First-principles data

Q: What does r2SCAN meta-GGA give for Zr$_6$ZnO [P-1, triclinic]?
A: The shear modulus G is 52.0 GPa, the elastic modulus (E) is 135 GPa, the Poisson ratio (ν) is 0.30, the calculated density is 6.67 g/cm³, the inverse volume compressibility is 111 GPa and the universal anisotropy is 0.88.

Q: What does r2SCAN+rVV10 give for In2TaNb2S6 [R32]?
A: The shear modulus G is 30.0 GPa, the elastic modulus (E) is 71.2 GPa, the Poisson ratio (ν) is 0.19, the calculated density is 5.52 g/cm³, the inverse volume compressibility is 25.2 GPa and the universal anisotropy is 3.8.

Task: estimate the r2SCAN+rVV10 result for Y$_6$Si$_2$BiTe$_3$ [C2/m, monoclinic].
Answer: shear modulus G 42.1 GPa, elastic modulus (E) 104 GPa, Poisson ratio (ν) 0.23, calculated density 5.79 g/cm³, inverse volume compressibility 65.1 GPa and universal anisotropy 0.71

Task: estimate the r2SCAN meta-GGA result for CaAu [Pnma, orthorhombic].
Answer: shear modulus G 21.9 GPa, elastic modulus (E) 57.9 GPa, Poisson ratio (ν) 0.32, calculated density 7.84 g/cm³, inverse volume compressibility 53.0 GPa and universal anisotropy 0.45

Q: What does r2SCAN+rVV10 give for Ca6RhBi2 [P-62m]?
A: The shear modulus G is 23.4 GPa, the elastic modulus (E) is 58.5 GPa, the Poisson ratio (ν) is 0.25, the calculated density is 4.68 g/cm³, the inverse volume compressibility is 39.3 GPa and the universal anisotropy is 0.03.

Task: estimate the r2SCAN+U result for SrMoSbO$_6$ [P-31c, trigonal].
Answer: shear modulus G 40.8 GPa, elastic modulus (E) 107 GPa, Poisson ratio (ν) 0.32, calculated density 5.13 g/cm³, inverse volume compressibility 83.4 GPa and universal anisotropy 1.6

Task: estimate the r2SCAN+U result for NiU2O6 [P321].
Answer: shear modulus G 59.7 GPa, elastic modulus (E) 158 GPa, Poisson ratio (ν) 0.32, calculated density 8.78 g/cm³, inverse volume compressibility 150 GPa and universal anisotropy 0.58

Task: estimate the r2SCAN meta-GGA result for Y$_8$P$_3$NSe$_3$ [R-3m, rhombohedral].
Answer: shear modulus G 54.1 GPa, elastic modulus (E) 133 GPa, Poisson ratio (ν) 0.23, calculated density 4.93 g/cm³, inverse volume compressibility 82.1 GPa and universal anisotropy 0.60

Q: What does r2SCAN meta-GGA give for PrCr2B6 [Immm]?
A: The shear modulus G is 186 GPa, the elastic modulus (E) is 426 GPa, the Poisson ratio (ν) is 0.15, the calculated density is 5.94 g/cm³, the inverse volume compressibility is 199 GPa and the universal anisotropy is 0.17.

Task: estimate the r2SCAN meta-GGA result for BaBOF$_3$ [P2$_1$/c, monoclinic].
Answer: shear modulus G 31.6 GPa, elastic modulus (E) 79.4 GPa, Poisson ratio (ν) 0.25, calculated density 4.72 g/cm³, inverse volume compressibility 46.2 GPa and universal anisotropy 1.6

Q: What does r2SCAN meta-GGA give for ordered Cd$_{0.5}$Zn$_{0.5}$S [Pmc2$_1$, orthorhombic]?
A: The shear modulus G is 23.9 GPa, the elastic modulus (E) is 64.2 GPa, the Poisson ratio (ν) is 0.34, the calculated density is 4.50 g/cm³, the inverse volume compressibility is 68.0 GPa and the universal anisotropy is 0.22.

Q: What does r2SCAN meta-GGA give for ordered Ba$_{0.5}$Ca$_{0.5}$RuO$_4$ [R-3, rhombohedral]?
A: The shear modulus G is 19.8 GPa, the elastic modulus (E) is 52.1 GPa, the Poisson ratio (ν) is 0.32, the calculated density is 4.55 g/cm³, the inverse volume compressibility is 46.8 GPa and the universal anisotropy is 1.8.

Task: estimate the r2SCAN meta-GGA result for SrPd$_2$Al$_8$ [C2/m, monoclinic].
Answer: shear modulus G 50.2 GPa, elastic modulus (E) 127 GPa, Poisson ratio (ν) 0.27, calculated density 4.31 g/cm³, inverse volume compressibility 91.6 GPa and universal anisotropy 0.62

Task: estimate the r2SCAN meta-GGA result for Nb$_2$AuSn [I4/mmm, tetragonal].
Answer: shear modulus G 59.4 GPa, elastic modulus (E) 160 GPa, Poisson ratio (ν) 0.34, calculated density 11.4 g/cm³, inverse volume compressibility 172 GPa and universal anisotropy 4.4

Q: What does r2SCAN meta-GGA give for Na2Ca4ZrNbSi4O17F [P21]?
A: The shear modulus G is 60.6 GPa, the elastic modulus (E) is 153 GPa, the Poisson ratio (ν) is 0.26, the calculated density is 3.44 g/cm³, the inverse volume compressibility is 106 GPa and the universal anisotropy is 0.16.

Task: estimate the r2SCAN meta-GGA result for Cs$_2$LiNp$_3$O$_{12}$ [R-3m, rhombohedral].
Answer: shear modulus G 26.2 GPa, elastic modulus (E) 66.5 GPa, Poisson ratio (ν) 0.27, calculated density 6.22 g/cm³, inverse volume compressibility 43.6 GPa and universal anisotropy 1.2

Task: estimate the r2SCAN meta-GGA result for Pd4In3 [R-3].
Answer: shear modulus G 20.4 GPa, elastic modulus (E) 58.2 GPa, Poisson ratio (ν) 0.42, calculated density 10.7 g/cm³, inverse volume compressibility 126 GPa and universal anisotropy 19

Q: What does r2SCAN meta-GGA give for YCoBN [P4/nmm, tetragonal]?
A: The shear modulus G is 119 GPa, the elastic modulus (E) is 300 GPa, the Poisson ratio (ν) is 0.26, the calculated density is 6.40 g/cm³, the inverse volume compressibility is 207 GPa and the universal anisotropy is 0.15.

Task: estimate the r2SCAN+rVV10 result for Ba$_3$Mg$_2$P$_4$ [C2/m, monoclinic].
Answer: shear modulus G 31.7 GPa, elastic modulus (E) 78.2 GPa, Poisson ratio (ν) 0.23, calculated density 3.97 g/cm³, inverse volume compressibility 48.7 GPa and universal anisotropy 0.27

Task: estimate the r2SCAN+U result for Ni$_3$Sn(PO$_4$)$_4$ [Pm, monoclinic].
Answer: shear modulus G 54.2 GPa, elastic modulus (E) 127 GPa, Poisson ratio (ν) 0.17, calculated density 4.21 g/cm³, inverse volume compressibility 63.6 GPa and universal anisotropy 0.19

Task: estimate the r2SCAN meta-GGA result for Hf2WMn3 [R-3m].
Answer: shear modulus G 88.3 GPa, elastic modulus (E) 226 GPa, Poisson ratio (ν) 0.28, calculated density 12.6 g/cm³, inverse volume compressibility 171 GPa and universal anisotropy 0.15

Q: What does r2SCAN+rVV10 give for Rb$_3$LaBi$_2$S$_6$ [C2/m, monoclinic]?
A: The shear modulus G is 24.2 GPa, the elastic modulus (E) is 61.4 GPa, the Poisson ratio (ν) is 0.27, the calculated density is 4.80 g/cm³, the inverse volume compressibility is 43.6 GPa and the universal anisotropy is 1.0.

Task: estimate the r2SCAN meta-GGA result for ZnGaAl4 [P21/m].
Answer: shear modulus G 28.5 GPa, elastic modulus (E) 77.0 GPa, Poisson ratio (ν) 0.35, calculated density 4.23 g/cm³, inverse volume compressibility 85.0 GPa and universal anisotropy 0.09

Q: What does r2SCAN+rVV10 give for MnGe$_2$Se$_4$ [R-3m, rhombohedral]?
A: The shear modulus G is 22.6 GPa, the elastic modulus (E) is 57.6 GPa, the Poisson ratio (ν) is 0.27, the calculated density is 5.62 g/cm³, the inverse volume compressibility is 38.9 GPa and the universal anisotropy is 1.9.

Q: What does r2SCAN meta-GGA give for FeRh6Pt [P4/mmm]?
A: The shear modulus G is 133 GPa, the elastic modulus (E) is 340 GPa, the Poisson ratio (ν) is 0.28, the calculated density is 13.1 g/cm³, the inverse volume compressibility is 262 GPa and the universal anisotropy is 0.45.

Task: estimate the r2SCAN meta-GGA result for Ca$_3$Ag$_4$Al$_7$ [C2/m, monoclinic].
Answer: shear modulus G 36.3 GPa, elastic modulus (E) 92.9 GPa, Poisson ratio (ν) 0.28, calculated density 4.39 g/cm³, inverse volume compressibility 69.8 GPa and universal anisotropy 0.46

Task: estimate the r2SCAN meta-GGA result for PdSi$_3$P$_4$ [I-42m, tetragonal].
Answer: shear modulus G 57.4 GPa, elastic modulus (E) 147 GPa, Poisson ratio (ν) 0.28, calculated density 3.58 g/cm³, inverse volume compressibility 110 GPa and universal anisotropy 0.41

Task: estimate the r2SCAN meta-GGA result for AgIn$_2$SbO$_6$ [R3, rhombohedral].
Answer: shear modulus G 46.7 GPa, elastic modulus (E) 127 GPa, Poisson ratio (ν) 0.35, calculated density 7.07 g/cm³, inverse volume compressibility 140 GPa and universal anisotropy 0.45

Q: What does r2SCAN+rVV10 give for silicon dichloride [Pnma, orthorhombic]?
A: The shear modulus G is 7.1 GPa, the elastic modulus (E) is 17.8 GPa, the Poisson ratio (ν) is 0.25, the calculated density is 2.02 g/cm³, the inverse volume compressibility is 10.3 GPa and the universal anisotropy is 3.9.

Task: estimate the r2SCAN meta-GGA result for Zr$_8$Pd$_3$Au [P4/mmm, tetragonal].
Answer: shear modulus G 49.3 GPa, elastic modulus (E) 131 GPa, Poisson ratio (ν) 0.33, calculated density 8.49 g/cm³, inverse volume compressibility 129 GPa and universal anisotropy 0.75

Q: What does r2SCAN meta-GGA give for Ti$_4$PN$_2$ [Cmcm, orthorhombic]?
A: The shear modulus G is 111 GPa, the elastic modulus (E) is 284 GPa, the Poisson ratio (ν) is 0.28, the calculated density is 5.03 g/cm³, the inverse volume compressibility is 214 GPa and the universal anisotropy is 0.42.

Task: estimate the r2SCAN meta-GGA result for LaIrIn$_2$ [Cmcm, orthorhombic].
Answer: shear modulus G 27.2 GPa, elastic modulus (E) 74.0 GPa, Poisson ratio (ν) 0.36, calculated density 9.96 g/cm³, inverse volume compressibility 88.9 GPa and universal anisotropy 3.3